DFT results

crystal; symmetry; functional; result
Ba5AlRu2O11; Pnma; DFT (r2SCAN); "electric field gradient V_zz at Al -1.55 ×10²¹ V/m²; Al-site field-gradient asymmetry parameter 0.70; Al quadrupolar coupling constant C_Q (absolute value) 5.51 MHz; frequency of the uppermost Al NQR line 1.53 MHz"
Y2MgIr5B2; No. 127; DFT (r2SCAN); "electric field gradient V_zz at Y 9.98 ×10²¹ V/m²; Y-site field-gradient asymmetry parameter 0.16; electric field gradient V_zz at Mg 0.46 ×10²¹ V/m²; Mg-site field-gradient asymmetry parameter 0.00; Mg quadrupolar coupling constant C_Q (absolute value) 2.20 MHz; frequency of the uppermost Mg NQR line 0.661 MHz"
Pb3S2Cl2; No. 12; r2SCAN+rVV10; "electric field gradient V_zz at S -2.34 ×10²¹ V/m²; S-site field-gradient asymmetry parameter 0.42; S quadrupolar coupling constant C_Q (absolute value) 3.93 MHz; frequency of the uppermost S NQR line 2.02 MHz; electric field gradient V_zz at Cl -3.52 ×10²¹ V/m²; Cl-site field-gradient asymmetry parameter 0.25"
MgTa2Rh3Sb3; No. 9; DFT (r2SCAN); "electric field gradient V_zz at Mg -0.30 ×10²¹ V/m²; Mg-site field-gradient asymmetry parameter 0.66; Mg quadrupolar coupling constant C_Q (absolute value) 1.46 MHz; frequency of the uppermost Mg NQR line 0.409 MHz"
NaMnCrF6; No. 150; r2SCAN+U; "electric field gradient V_zz at Na -0.29 ×10²¹ V/m²; Na-site field-gradient asymmetry parameter 0.51; Na quadrupolar coupling constant C_Q (absolute value) 0.721 MHz; frequency of the uppermost Na NQR line 0.376 MHz; electric field gradient V_zz at Mn -1.12 ×10²¹ V/m²; Mn-site field-gradient asymmetry parameter 0.59"
leucophane (NaCaBeSi2O6F); -; DFT (r2SCAN); "electric field gradient V_zz at F 5.57 ×10²¹ V/m²; F-site field-gradient asymmetry parameter 0.40"
Ca2Rh2Cu; No. 71; DFT (r2SCAN); "electric field gradient V_zz at Cu -3.45 ×10²¹ V/m²; Cu-site field-gradient asymmetry parameter 0.86; Cu quadrupolar coupling constant C_Q (absolute value) 18.3 MHz; frequency of the uppermost Cu NQR line 10.2 MHz"
Ca2Pt7GaP3; No. 119; DFT (r2SCAN); "electric field gradient V_zz at Ca -0.54 ×10²¹ V/m²; Ca-site field-gradient asymmetry parameter 0.06; Ca quadrupolar coupling constant C_Q (absolute value) 0.533 MHz; frequency of the uppermost Ca NQR line 0.114 MHz; electric field gradient V_zz at Ga 0.49 ×10²¹ V/m²; Ga-site field-gradient asymmetry parameter 0.00"
Mg2Pd8Sb; No. 71; DFT (r2SCAN); "electric field gradient V_zz at Mg -0.40 ×10²¹ V/m²; Mg-site field-gradient asymmetry parameter 0.09; Mg quadrupolar coupling constant C_Q (absolute value) 1.94 MHz; frequency of the uppermost Mg NQR line 0.579 MHz; electric field gradient V_zz at Sb 12.1 ×10²¹ V/m²; Sb-site field-gradient asymmetry parameter 0.50"
NbNiRuIr; Pmmm; DFT (r2SCAN); "electric field gradient V_zz at Nb 2.06 ×10²¹ V/m²; Nb-site field-gradient asymmetry parameter 0.81; Nb quadrupolar coupling constant C_Q (absolute value) 15.9 MHz; frequency of the uppermost Nb NQR line 2.51 MHz; electric field gradient V_zz at Ni -1.03 ×10²¹ V/m²; Ni-site field-gradient asymmetry parameter 0.28"
Na2PdAuIn4; No. 38; DFT (r2SCAN); "electric field gradient V_zz at Pd 4.87 ×10²¹ V/m²; Pd-site field-gradient asymmetry parameter 0.52; Pd quadrupolar coupling constant C_Q (absolute value) 77.7 MHz; frequency of the uppermost Pd NQR line 22.2 MHz"
Ba2ZnAs2; No. 36; r2SCAN+rVV10; "electric field gradient V_zz at Zn 10.8 ×10²¹ V/m²; Zn-site field-gradient asymmetry parameter 0.07; Zn quadrupolar coupling constant C_Q (absolute value) 31.9 MHz; frequency of the uppermost Zn NQR line 9.56 MHz"